Simulation summary

amorphous Ga-Zn oxide (Ga:Zn = 1:2), O atom (bonded to 1 Ga and 3 Zn at 1.88 to 2.17 Å), defect-free, quenched sample 3 by r²SCAN (remark: such values missed their lab check; a learned potential made the glass) => ¹⁷O quadrupole coupling constant (C_Q) 4.88 MHz, quadrupolar asymmetry 0.35
cristobalite-like germanium diselenide (I$\bar{4}$2d, no. 122), Ti at an interstitial site (Ti$_\text{i}$) by r2SCAN+rVV10 with HSE06 band edges (remark: a lower state may be missing; a charge may not be stable; such peaks were too low in GaN) => luminescence band maximum for radiative capture of an electron by the defect with charge +2 1.06 eV
hydroxylated monoclinic ZrO2(-111), with 2.3 terminal OH, 2.3 bridging OH and 2.3 H2O per nm², etch step *Zr + *OH + HF(g) + NH3(g) → *Zr-F + H2O(g) + NH3(g) (HF turning OH into H2O, with NH3 as the proton's relay), 1.33 nm² cell by HSE06-D3(BJ)//r2SCAN+rVV10 (remark: the saddle covers only a later part of the step) => calculated E$_g$ of the thin slab at the TS, surface states included 5.56 eV
amorphous In-Ga-Zn oxide (In:Ga:Zn = 1:4:1), Ga atom (bonded to 4 O at 1.80 to 1.87 Å) (the higher in coupling of 2 such), defect-free, quenched sample 6 by r²SCAN (remark: such values missed their lab check; a learned potential made the glass) => ⁷¹Ga quadrupole coupling C_Q (eQV_zz/h) 18.1 MHz, quadrupolar asymmetry 0.22
dimolybdenum carbide (Mo$_2$C) (Pbcn, no. 60), vacancy-mediated migration of Ti, substituting for Mo, with an Mo vacancy partner, cell setting a < c < b by PBEsol on r2SCAN geometries (remark: not checked against measurements) => binding energy of the solute–vacancy pair (positive values mean binding) 0.01 eV
Mo(PF$_3$)$_6$* → Mo(PF$_3$)$_5$* + PF$_3$* step on Si-terminated tetragonal-phase MoSi$_2$(112) at an I pre-coverage of 3.6 nm⁻², slab cell with a surface area of 1.65 nm² by rev-vdW-DF2 (remark: this method missed its lab check on clean surfaces' barriers; the surface itself rearranges; only an estimate, as no saddle converged) => activation energy (E$_a$) relative to the adsorbed reactant state 2.96 eV, E$_a$,app (from the gas-phase reactant) 2.35 eV, change in transition-state energy from the clean surface, with both energies relative to the gas 1.52 eV
β-phase Ga$_2$O$_3$(010) surface after hydroxylation, with areal densities of 5.8 nm⁻² for terminal OH and 5.8 nm⁻² for bridging OH, reaction OH* + MeOH → OMe* + H2O (surface group's replacement), in-plane supercell area 1.37 nm² by transition-state theory on HSE06-D3(BJ)//r2SCAN+rVV10 (remark: not checked against measurements; the barrier may be largely the molecule's release from another site; the products lie above the transition state) => log rate (base 10, s⁻¹ per free site) with the gas at 1 Torr as the initial state, at 100 °C 4.1, log rate (base 10, s⁻¹ per free site) with the gas at 1 Torr as the initial state, at 200 °C 3.4, log rate (base 10, s⁻¹ per free site) with the gas at 1 Torr as the initial state, at 300 °C 3.0, log rate (base 10, s⁻¹ per free site) with the gas at 1 Torr as the initial state, at 400 °C 2.7, log10 of the rate constant in s⁻¹ from the adsorbed state at 100 °C 5.0, log10 of the rate constant in s⁻¹ from the adsorbed state at 200 °C 6.7
I-doped 2H-MoTe$_2$ (P63/mmc) with 1% of Te sites substituted (2.6×10²⁰ cm⁻³), bulk layered structure, superlattice of neutral dopant atoms, dopant-free r2SCAN+rVV10 cell parameters by r2SCAN on r2SCAN+rVV10 geometries (remark: the same calculation in HSE06 missed its lab check) => relative change in optical effective mass due to spin-orbit coupling for the undoped host with rigid bands at the same electron density 2 %
amorphous In-Ga-Zn oxide (In:Ga:Zn = 2:1:3), O atom (bonded to 1 In, 1 Ga and 2 Zn at 1.89 to 2.28 Å), defect-free, quenched sample 4 by r²SCAN (remark: such values missed their lab check; a learned potential made the glass; the sign means little, as η is near 1) => ¹⁷O quadrupole coupling constant (C_Q) 2.23 MHz, quadrupolar asymmetry 1
amorphous Ga-Zn-O with Ga:Zn = 1:5, Zn atom (bonded to 3 O; to 4 O without the defect; 1.86 Å from the defect) at an O vacancy (charge +2; the missing O was bonded to 4 Zn; nearest metals Zn at 1.6 Å, Zn at 1.9 Å, Zn at 2.2 Å, Zn at 2.5 Å and Zn at 3.1 Å) by HSE06 on r2SCAN geometries (remark: such values missed their lab check; a learned potential made the glass; includes a lasting rearrangement of the glass) => ⁶⁷Zn NQCC (C_Q) 45.3 MHz
P63mc phase of AlN incorporating 1.3×10²¹ Ge atoms per cm³ in place of 2.78% of its Al atoms, periodically doped with neutral impurities, r2SCAN cell parameters from before doping, excluding SOC by HSE06 on r2SCAN geometries (remark: not checked against measurements) => doping-induced valence band edge shift (aligned at the host cores) -0.002 eV, Bloch character retained by the valence band edge 95 %, VBM weight on Ge 0.8 %, energy of the minority-spin valence band edge relative to the majority-spin edge 0.056 eV
hafnium interfacial diffusion at the coincidence-lattice interface of Rh(111) against Al-terminated Al$_2$O$_3$(0001) in its α phase, 3:1 heterointerface supercell, azimuthal angle 30°, misfit strain of -2.2% and -2.2% accommodated in Al$_2$O$_3$ by RPBE (remark: the same calculation in r2SCAN missed its lab check; an idealized interface; the cell's two interfaces act on each other across the thin layer) => activation energy for migration of the Hf–vacancy pair on Rh sites along [$\bar{1}$01] 1.75 eV, activation energy for migration of the Hf–vacancy pair on Rh sites along [1$\bar{2}$1] 1.75 eV